Simulation summary

With HISS, we obtain for LaGa₂ in P6/mmm, #191 (under uniaxial strain of -1% in the [1-100] direction) (remark: without LO-TO splitting) a highest-frequency Γ mode without LO–TO splitting of 262 cm-1.

With DFT-LDA, we obtain for MnAgCuAl in F-43m, #216 (remark: doubtful: it includes the strain energy of another functional's geometry) an enthalpy of formation of 0.11 eV/atom.

With DFT (PBEsol), we obtain for Pb₂ZrO₆ in P-3m1, #164 an enthalpy of formation of -1.72 eV/atom.

Calculations on SrCu₃Si₄O₁₂ in Im-3, #204 with HSE06 hybrid DFT (remark: doubtful: it includes the strain energy of another functional's geometry) yield an enthalpy of formation of -2.12 eV/atom.

With r2SCAN+D3(BJ), we obtain for C₁₈H₈Se₄ in P2₁/c, #14 an enthalpy of formation of 0.11 eV/atom.

With DFT (PBEsol), we obtain for Sc₃Ru₂Zn₄ in C2/m, #12 (remark: without LO-TO splitting) a highest-frequency Γ mode without LO–TO splitting of 278 cm-1.

Calculations on HfZrTi2As2 in I4mm with MACE-MPA-0 (machine-learned potential) yield an average volume per atom of 17.3 A^3/atom.

With DFT (PBEsol), we obtain for Mo₄Co₃Ir in Pmm2, #25 (at 6 GPa) a mean density of states in a window of roughly ±0.2 eV centred on EF of 0.896 states/eV per atom.

With GW (G₀W₀@PBEsol), we obtain for PdCd in Pm-3m, #221 a mean density of states in a window of roughly ±0.2 eV centred on EF of 0.403 states/eV per atom.

Calculations on ordered Cd₀.₃₇₅Mg₀.₆₂₅S₀.₅Se₀.₅ in P3m1, #156 with GLLB-SC yield a calculated minimum vertical band gap of 2.685 eV.

Calculations on Mn₄AgC₂As in P-6m2, #187 with PET-OMat-S (machine-learned potential) yield an elastic tensor component C44 of 48.52 GPa, a Voigt-Reuss-Hill Poisson ratio ν_VRH of 0.348, a polycrystalline longitudinal sound velocity of 5.557 km/s, a vt (polycrystal) of 2.685 km/s and an elastic-constant Debye temperature TD of 394.7 K.

Calculations on YSc₂Al₂N₅ in C2/m, #12 (-0.5% equibiaxial strain in (001)) with r2SCAN meta-GGA yield an average volume per atom of 10.8 A^3/atom.

Calculations on MnCrB8 in P2/m with SCAN+rVV10 yield an average volume per atom of 7.2 A^3/atom.

With CHGNet 0.3.0+D3(BJ) (machine-learned potential), we obtain for Pb2LiCuS2F2 in P-4m2 (-3.6% biaxial strain in the (001) plane) an average volume per atom of 16.4 A^3/atom.

Calculations on Rb2KRuF6 in Fm-3m with MN15-L yield a spin polarisation near the Fermi level of -100 % and a largest on-site spin moment of 0.874 μB.

Calculations on TaSnTeS₂Se in Cm, #8 with HSE03 yield a calculated bandgap of 0.00 eV.

Calculations on MgCdCu₃Sn in P6₃mc, #186 (at the lattice parameters of MgCdCu₃Ga) with HSE06 hybrid DFT yield a mean density of states in a window of roughly ±0.4 eV centred on EF of 0.205 states/eV per atom.

With BEEF-vdW, we obtain for ReW₂MoSe₈ in Imm2, #44 a mean density of states in a window of roughly ±0.4 eV centred on EF of 0.234 states/eV per atom.

With r2SCAN meta-GGA, we obtain for Fe4Ni5 in I4/m (at 5 GPa) an average volume per atom of 10.9 A^3/atom.

Calculations on Co2Pt4AuCu in P4mm (+1.5% biaxial strain in the (110) plane) with PET-OMat-S (machine-learned potential) yield a strain energy of 3.727 meV/atom and a mean in-plane normal stress in the tension-positive convention of 2.627 GPa.

Calculations on Sr₂Cu₂Al in R-3m, #166 (-2.4% equibiaxial strain in (0001)) with PET-OMat-S (machine-learned potential) yield an average volume per atom of 28.1 A^3/atom.

Calculations on MnZrO₃ in R3c, #161 with r2SCAN meta-GGA (remark: doubtful) yield an orientationally averaged effective hole mass (harmonic average) of 5.831 m_e.

Calculations on CuNb2O6 in P42/mnm with r2SCAN+rVV10 yield a magnetic moment of 0.11 Bohr magnetons per atom.

Calculations on SrRh₆Sn₃P in P-6m2, #187 with WC yield a mean density of states in a window of roughly ±0.4 eV centred on EF of 0.458 states/eV per atom.

With r2SCAN meta-GGA, we obtain for ordered CuIn₀.₂₅Ga₀.₂₅Al₀.₅S₂ in Amm2, #38 (under uniaxial strain of +2% in the [100] direction) an effective mass of electrons of 0.22 m_e.

Calculations on YCuF₆ in R-3, #148 with r2SCAN meta-GGA yield a magnetic moment of 0.25 Bohr magnetons per atom.

Calculations on Sr₄CaZn in P4/mmm, #123 (-3.6% equibiaxial strain in (001)) with PBEsol+D3(BJ) yield a calculated bandgap of 0.00 eV.

With HSE06 hybrid DFT, we obtain for CrGeF4 in C2/c (remark: not the ground state; doubtful) an orientationally averaged effective hole mass (harmonic average) of 4.844 m_e.

With PET-OMat-S (machine-learned potential), we obtain for ZrNbTi2Si4 in Pmmm (remark: without LO-TO splitting) a highest-frequency Γ mode without LO–TO splitting of 384 cm-1.

Calculations on ordered W₀.₂Mo₀.₈ in C2/m, #12 with r2SCAN meta-GGA yield an average volume per atom of 15.8 A^3/atom.

With DFT (PBEsol), we obtain for VAu3 in Pm-3m (on the lattice of VRh3) a B0 of 473 GPa.

With DFT (PBEsol), we obtain for BaAu₂As₂ in P2₁/m, #11 a mean density of states in a window of roughly ±0.2 eV centred on EF of 0.385 states/eV per atom.